We ran r2SCAN meta-GGA on a thin (001)-oriented layer of CoNi₂Al₂ (about 7 Å thick (on the ordered crystal's own axes), with Cu for the outermost Ni) and found that its near-Fermi-level density of states (DOS, window half-width ≈ 0.2 eV) is 0.348 states/eV per atom, its degree of spin polarisation around E_F is 34.21 % and its highest spin moment of any atom is 0.498 μ_B.

When a substitutional silicon impurity at the nitrogen site in monoclinic Ga₄NP₂As in Cm (1 in 4) is calculated with r2SCAN meta-GGA, the a is 12.48 angstrom, the b-axis length is 3.755 angstrom, the unit cell dimension c is 6.560 angstrom, the avg. dopant–NN distance (4 neighbors) is 2.380 angstrom and the atomic volume change ΔΩ/Ω_0 is 3.731 %.